Simulation summary

We ran r2SCAN on a Ga atom (neighbours O at 1.83, 1.85 and 1.85 Å; H at 1.58 Å; nearest metal Zn at 2.95 Å; 1.58 Å from the defect) at interstitial H (charge -1; as H on metal; nearest metals Ga at 1.6 Å, Ga at 2.0 Å, Ga at 2.9 Å, In at 3.0 Å and Zn at 3.3 Å) in amorphous multicomponent oxide with In, Ga and Zn cations in a mole ratio of 1:3:6 (remark: not checked against measurements; a learned potential made the glass; usually not the lowest form at this charge; without the cell's charged background, about 0.2 eV higher per unit of positive charge; with the core hole its sign may differ) and found that its Ga 1s binding energy shift without final-state effects, relative to the Ga average in the defect-free film is -0.24 eV and its Ga 1s BE shift (initial state only, same atom, defective minus pristine) is 0.03 eV.
We ran r2SCAN on a Ga atom (bonded to 4 O; 3.96 Å from the defect) at an O vacancy (charge +2; the missing O was bonded to 2 Ga and 1 Zn; nearest metals Ga at 2.3 Å, Zn at 2.3 Å, Ga at 2.4 Å, Ga at 3.1 Å and Ga at 3.4 Å) in amorphous Ga-Zn oxide (Ga:Zn = 2:1) (remark: not checked against measurements; a learned potential made the glass; without the cell's charged background, about 0.2 eV higher per unit of positive charge; with the core hole its sign may differ) and found that its Ga 1s binding energy shift without final-state effects, relative to the Ga average in the defect-free film is 0.15 eV and its Ga 1s BE shift (initial state only, same atom, defective minus pristine) is 0.31 eV.
We ran r2SCAN on a Ga atom (with a share of the trapped electrons; neighbours O at 1.90, 1.95 and 1.97 Å; nearest metal Ga at 2.46 Å; 1.67 Å from the defect) at an O vacancy (charge 0; the missing O was bonded to 3 Ga; nearest metals Ga at 1.4 Å, Ga at 1.7 Å, Ga at 2.0 Å, Ga at 3.3 Å and Ga at 3.7 Å) in amorphous multicomponent oxide with In, Ga and Zn cations in a mole ratio of 1:4:1 (remark: not checked against measurements; a learned potential made the glass; includes a lasting rearrangement of the glass; with the core hole its sign may differ) and found that its Ga 1s binding energy shift without final-state effects, relative to the Ga average in the defect-free film is 0.53 eV and its Ga 1s BE shift (initial state only, same atom, defective minus pristine) is 0.76 eV.
When a Ga atom (bonded to 4 O; 2.96 Å from the defect) at interstitial H (charge -1; as a hydroxyl; nearest metals Ga at 2.4 Å, Ga at 2.4 Å, In at 2.8 Å, Ga at 2.9 Å and Ga at 3.0 Å) in amorphous multicomponent oxide with In, Ga and Zn cations in a mole ratio of 1:2:1 is calculated with r2SCAN (remark: not checked against measurements; a learned potential made the glass; it may ionize in a larger cell; metals trap two of the electrons, and in HSE06 such forms are almost never as stable as charge +1; includes a lasting rearrangement of the glass; without the cell's charged background, about 0.2 eV higher per unit of positive charge; with the core hole its sign may differ), the Ga 1s binding energy shift without final-state effects, relative to the Ga average in the defect-free film is 0.21 eV and the Ga 1s BE shift (initial state only, same atom, defective minus pristine) is -0.01 eV.
When a Ga atom (with a share of the trapped electrons; neighbours O at 1.87, 1.89 and 1.99 Å; nearest metal Zn at 2.40 Å; 1.77 Å from the defect) at an O vacancy with one H 3.8 Å away (charge -1; as H on metal; the missing O was bonded to 2 Ga and 1 Zn; the metals nearest to the vacant site are Zn at 1.7 Å, Ga at 1.8 Å, Zn at 2.1 Å, Zn at 2.4 Å and Zn at 2.8 Å) in amorphous oxide of Ga and Zn in the atomic ratio 1:2 is calculated with r2SCAN (remark: not checked against measurements; a learned potential made the glass; metals trap two of the electrons, and in HSE06 such forms are almost never as stable as charge +1; without the cell's charged background, about 0.2 eV higher per unit of positive charge; with the core hole its sign may differ), the Ga 1s binding energy shift without final-state effects, relative to the Ga average in the defect-free film is 0.01 eV and the Ga 1s BE shift (initial state only, same atom, defective minus pristine) is -0.41 eV.
When a Ga atom (bonded to 4 O; 3.28 Å from the defect) at an O vacancy with one H 2.2 Å away (charge -1; as H on metal; the missing O was bonded to 1 Ga and 2 Zn; the metals nearest to the vacant site are Zn at 1.6 Å, Ga at 1.7 Å, Zn at 1.7 Å, Zn at 2.7 Å and Zn at 3.3 Å) in glassy InGaZnO4 is calculated with r2SCAN (remark: not checked against measurements; a learned potential made the glass; it may ionize in a larger cell; metals trap two of the electrons, and in HSE06 such forms are almost never as stable as charge +1; without the cell's charged background, about 0.2 eV higher per unit of positive charge; with the core hole its sign may differ), the Ga 1s binding energy shift without final-state effects, relative to the Ga average in the defect-free film is -0.22 eV and the Ga 1s BE shift (initial state only, same atom, defective minus pristine) is -0.04 eV.
We ran r2SCAN on a Ga atom (bonded to 5 O; 2.97 Å from the defect) at interstitial H (charge -1; as a hydroxyl; nearest metals Zn at 2.6 Å, In at 2.9 Å, In at 2.9 Å, Ga at 3.0 Å and In at 3.1 Å) in amorphous multicomponent oxide with In, Ga and Zn cations in a mole ratio of 3:1:1 (remark: not checked against measurements; a learned potential made the glass; it may ionize in a larger cell; metals trap two of the electrons, and in HSE06 such forms are almost never as stable as charge +1; without the cell's charged background, about 0.2 eV higher per unit of positive charge; with the core hole its sign may differ) and found that its Ga 1s binding energy shift without final-state effects, relative to the Ga average in the defect-free film is 0.17 eV and its Ga 1s BE shift (initial state only, same atom, defective minus pristine) is 0.02 eV.
When a Ga atom (bonded to 4 O; 3.25 Å from the defect) at interstitial H (charge -1; as H on metal; nearest metals Ga at 1.5 Å, Ga at 2.2 Å, Ga at 2.6 Å, Ga at 3.2 Å and Ga at 3.3 Å) in amorphous oxide of In and Ga in the atomic ratio 1:5 is calculated with r2SCAN (remark: not checked against measurements; a learned potential made the glass; usually not the lowest form at this charge; without the cell's charged background, about 0.2 eV higher per unit of positive charge; with the core hole its sign may differ), the Ga 1s binding energy shift without final-state effects, relative to the Ga average in the defect-free film is -0.14 eV and the Ga 1s BE shift (initial state only, same atom, defective minus pristine) is -0.03 eV.
When a Ga atom (bonded to 4 O; 2.66 Å from the defect) at interstitial H (charge -1; as a hydroxyl; nearest metals Ga at 2.2 Å, Zn at 2.5 Å, Ga at 2.5 Å, Ga at 2.7 Å and Ga at 3.1 Å) in amorphous oxide of Ga and Zn in the atomic ratio 5:1 is calculated with r2SCAN (remark: not checked against measurements; a learned potential made the glass; metals trap two of the electrons; includes a lasting rearrangement of the glass; without the cell's charged background, about 0.2 eV higher per unit of positive charge; with the core hole its sign may differ), the Ga 1s binding energy shift without final-state effects, relative to the Ga average in the defect-free film is -0.17 eV and the Ga 1s BE shift (initial state only, same atom, defective minus pristine) is -0.19 eV.
When a Ga atom (bonded to 4 O; 3.46 Å from the defect) at interstitial H (charge -1; as H on metal; nearest metals In at 1.8 Å, Zn at 2.1 Å, Ga at 2.7 Å, Zn at 3.1 Å and Ga at 3.5 Å) in amorphous multicomponent oxide with In, Ga and Zn cations in a mole ratio of 3:2:1 is calculated with r2SCAN (remark: not checked against measurements; a learned potential made the glass; usually not the lowest form at this charge; without the cell's charged background, about 0.2 eV higher per unit of positive charge; with the core hole its sign may differ), the Ga 1s binding energy shift without final-state effects, relative to the Ga average in the defect-free film is -0.27 eV and the Ga 1s BE shift (initial state only, same atom, defective minus pristine) is -0.04 eV.
When a Ga atom (bonded to 4 O; 3.99 Å from the defect) at interstitial H (charge +1; as a hydroxyl; nearest metals Ga at 2.3 Å, Ga at 2.6 Å, Ga at 2.7 Å, Ga at 2.7 Å and Ga at 2.9 Å) in glassy Ga2O3 is calculated with r2SCAN (remark: not checked against measurements; a learned potential made the glass; without the cell's charged background, about 0.2 eV higher per unit of positive charge; with the core hole its sign may differ), the Ga 1s binding energy shift without final-state effects, relative to the Ga average in the defect-free film is 0.08 eV and the Ga 1s BE shift (initial state only, same atom, defective minus pristine) is 0.19 eV.
When a Ga atom (bonded to 5 O; 3.59 Å from the defect) at an O vacancy with one H 3.6 Å away (charge -1; as H on metal; the missing O was bonded to 2 In, 1 Ga and 1 Zn; the metals nearest to the vacant site are Zn at 1.8 Å, In at 1.8 Å, Zn at 2.5 Å, In at 2.7 Å and In at 3.5 Å) in amorphous In-Ga-Zn oxide (In:Ga:Zn = 4:1:1) is calculated with r2SCAN (remark: not checked against measurements; a learned potential made the glass; it may ionize in a larger cell; metals trap two of the electrons, and in HSE06 such forms are almost never as stable as charge +1; without the cell's charged background, about 0.2 eV higher per unit of positive charge; with the core hole its sign may differ), the Ga 1s binding energy shift without final-state effects, relative to the Ga average in the defect-free film is 0.01 eV and the Ga 1s BE shift (initial state only, same atom, defective minus pristine) is 0.06 eV.
When a Ga atom (bonded to 5 O; 3.84 Å from the defect) at an O vacancy with one H 2.6 Å away (charge -1; as H on metal; the missing O was bonded to 1 In, 1 Ga and 2 Zn; the metals nearest to the vacant site are Ga at 1.6 Å, In at 1.7 Å, Zn at 2.2 Å, Zn at 2.3 Å and Zn at 3.6 Å) in amorphous In-Ga-Zn oxide (In:Ga:Zn = 2:1:1) is calculated with r2SCAN (remark: not checked against measurements; a learned potential made the glass; metals trap two of the electrons, and in HSE06 such forms are almost never as stable as charge +1; without the cell's charged background, about 0.2 eV higher per unit of positive charge; with the core hole its sign may differ), the Ga 1s binding energy shift without final-state effects, relative to the Ga average in the defect-free film is -0.14 eV and the Ga 1s BE shift (initial state only, same atom, defective minus pristine) is -0.06 eV.
We ran r2SCAN on a Ga atom (bonded to 4 O; 2.31 Å from the defect) at an O vacancy with one H 5.5 Å away (charge +1; as H on metal; the missing O was bonded to 1 In and 2 Ga; the metals nearest to the vacant site are Ga at 1.8 Å, Ga at 2.1 Å, In at 2.3 Å, Ga at 2.8 Å and Ga at 3.3 Å) in amorphous multicomponent oxide with In, Ga and Zn cations in a mole ratio of 2:3:1 (remark: not checked against measurements; a learned potential made the glass; without the cell's charged background, about 0.2 eV higher per unit of positive charge; with the core hole its sign may differ) and found that its Ga 1s binding energy shift without final-state effects, relative to the Ga average in the defect-free film is 0.33 eV and its Ga 1s BE shift (initial state only, same atom, defective minus pristine) is 0.03 eV.
When a Ga atom (bonded to 4 O; 3.67 Å from the defect) at an O vacancy (charge 0; the missing O was bonded to 1 In and 2 Ga; nearest metals In at 1.6 Å, Ga at 1.7 Å, Ga at 2.4 Å, Ga at 3.2 Å and Ga at 3.7 Å) in amorphous oxide of In and Ga in the atomic ratio 1:2 is calculated with r2SCAN (remark: not checked against measurements; a learned potential made the glass; with the core hole its sign may differ), the Ga 1s binding energy shift without final-state effects, relative to the Ga average in the defect-free film is 0.03 eV and the Ga 1s BE shift (initial state only, same atom, defective minus pristine) is 0.12 eV.
We ran r2SCAN on a Ga atom (with a share of the trapped electrons; neighbours O at 1.95, 1.95 and 1.98 Å; nearest metal Zn at 2.56 Å; 1.46 Å from the defect) at an O vacancy with one H 2.6 Å away (charge -1; as H on metal; the missing O was bonded to 1 Ga and 3 Zn; the metals nearest to the vacant site are Ga at 1.5 Å, Zn at 1.7 Å, Zn at 1.8 Å, Zn at 3.0 Å and Ga at 3.3 Å) in amorphous multicomponent oxide with In, Ga and Zn cations in a mole ratio of 1:3:2 (remark: not checked against measurements; a learned potential made the glass; metals trap two of the electrons, and in HSE06 such forms are almost never as stable as charge +1; without the cell's charged background, about 0.2 eV higher per unit of positive charge; with the core hole its sign may differ) and found that its Ga 1s binding energy shift without final-state effects, relative to the Ga average in the defect-free film is 0.17 eV and its Ga 1s BE shift (initial state only, same atom, defective minus pristine) is 0.39 eV.
When a Ga atom (bonded to 4 O; 3.97 Å from the defect) (the higher in shift of 2 such) at an O vacancy with one H 4.2 Å away (charge -1; as H on metal; the missing O was bonded to 4 Zn; the metals nearest to the vacant site are Zn at 1.5 Å, Zn at 1.7 Å, In at 2.1 Å, Zn at 2.7 Å and Zn at 3.3 Å) in amorphous multicomponent oxide with In, Ga and Zn cations in a mole ratio of 1:1:4 is calculated with r2SCAN (remark: not checked against measurements; a learned potential made the glass; it may ionize in a larger cell; metals trap two of the electrons, and in HSE06 such forms are almost never as stable as charge +1; without the cell's charged background, about 0.2 eV higher per unit of positive charge; with the core hole its sign may differ), the Ga 1s binding energy shift without final-state effects, relative to the Ga average in the defect-free film is -0.02 eV and the Ga 1s BE shift (initial state only, same atom, defective minus pristine) is -0.20 eV.
When a Ga atom (neighbours O at 1.87, 1.93, 1.95, 1.96 and 1.98 Å; nearest metal Zn at 2.87 Å) in amorphous multicomponent oxide with In, Ga and Zn cations in a mole ratio of 2:1:3 (no defects, quench #3) is calculated with r2SCAN (remark: not checked against measurements; a learned potential made the glass), the Ga 1s binding energy shift without final-state effects, relative to the Ga average in the defect-free film is -0.17 eV.
When a Ga atom (neighbours O at 1.82, 1.82, 1.90 and 1.95 Å; nearest metal Ga at 2.79 Å; 1.64 Å from the defect) at an O vacancy (charge +2; the missing O was bonded to 2 In, 1 Ga and 1 Zn; nearest metals Ga at 1.6 Å, Zn at 1.9 Å, In at 2.5 Å, In at 2.7 Å and In at 3.3 Å) in amorphous multicomponent oxide with In, Ga and Zn cations in a mole ratio of 2:1:2 is calculated with r2SCAN (remark: not checked against measurements; a learned potential made the glass; includes a lasting rearrangement of the glass; without the cell's charged background, about 0.2 eV higher per unit of positive charge; with the core hole its sign may differ), the Ga 1s binding energy shift without final-state effects, relative to the Ga average in the defect-free film is 0.56 eV and the Ga 1s BE shift (initial state only, same atom, defective minus pristine) is 0.84 eV.
When a Ga atom (bonded to 5 O; 2.93 Å from the defect) at interstitial H (charge -1; as H on metal; nearest metals In at 1.8 Å, Ga at 2.5 Å, Ga at 2.8 Å, Ga at 2.9 Å and Ga at 3.0 Å) in amorphous oxide of In and Ga in the atomic ratio 2:1 is calculated with r2SCAN (remark: not checked against measurements; a learned potential made the glass; usually not the lowest form at this charge; includes a lasting rearrangement of the glass; without the cell's charged background, about 0.2 eV higher per unit of positive charge; with the core hole its sign may differ), the Ga 1s binding energy shift without final-state effects, relative to the Ga average in the defect-free film is 0.27 eV and the Ga 1s BE shift (initial state only, same atom, defective minus pristine) is 0.19 eV.
We ran r2SCAN on a Ga atom (bonded to 5 O; 2.66 Å from the defect) at an O vacancy with one H 3.0 Å away (charge +1; as H on metal; the missing O was bonded to 2 In and 2 Ga; the metals nearest to the vacant site are In at 2.2 Å, Ga at 2.4 Å, Ga at 2.4 Å, In at 2.8 Å and Ga at 3.4 Å) in amorphous oxide of In and Ga in the atomic ratio 1:1 (remark: not checked against measurements; a learned potential made the glass; without the cell's charged background, about 0.2 eV higher per unit of positive charge; with the core hole its sign may differ) and found that its Ga 1s binding energy shift without final-state effects, relative to the Ga average in the defect-free film is -0.17 eV and its Ga 1s BE shift (initial state only, same atom, defective minus pristine) is -0.05 eV.
We ran r2SCAN on a Ga atom (bonded to 4 O; 3.66 Å from the defect) at an O vacancy holding one H (charge -1; as H on metal; the missing O was bonded to 2 Ga and 1 Zn; nearest metals Zn at 1.7 Å, Ga at 1.9 Å, Zn at 2.5 Å, Zn at 3.0 Å and Ga at 3.1 Å) in amorphous Ga-Zn oxide (Ga:Zn = 1:1) (remark: not checked against measurements; a learned potential made the glass; metals trap two of the electrons; includes a lasting rearrangement of the glass; without the cell's charged background, about 0.2 eV higher per unit of positive charge; with the core hole its sign may differ) and found that its Ga 1s binding energy shift without final-state effects, relative to the Ga average in the defect-free film is -0.02 eV and its Ga 1s BE shift (initial state only, same atom, defective minus pristine) is -0.44 eV.
We ran r2SCAN on a Ga atom (bonded to 4 O; 2.26 Å from the defect) at an O vacancy (charge +2; the missing O was bonded to 2 In and 1 Ga; nearest metals Ga at 2.3 Å, In at 2.5 Å, In at 2.5 Å, Ga at 2.6 Å and In at 2.9 Å) in amorphous oxide of In and Ga in the atomic ratio 3:1 (remark: not checked against measurements; a learned potential made the glass; without the cell's charged background, about 0.2 eV higher per unit of positive charge; with the core hole its sign may differ) and found that its Ga 1s binding energy shift without final-state effects, relative to the Ga average in the defect-free film is 0.23 eV and its Ga 1s BE shift (initial state only, same atom, defective minus pristine) is -0.09 eV.
We ran r2SCAN on a Ga atom (bonded to 4 O; 2.35 Å from the defect) at two interstitial H from a split H2 (charge 0; as one H on metal and a hydroxyl; the metals nearest to either H are Zn at 1.6 Å, Zn at 1.9 Å, Ga at 2.3 Å, Zn at 2.5 Å and In at 2.7 Å) in amorphous multicomponent oxide with In, Ga and Zn cations in a mole ratio of 3:1:2 (remark: not checked against measurements; a learned potential made the glass; includes a lasting rearrangement of the glass; with the core hole its sign may differ) and found that its Ga 1s binding energy shift without final-state effects, relative to the Ga average in the defect-free film is 0.59 eV and its Ga 1s BE shift (initial state only, same atom, defective minus pristine) is 0.55 eV.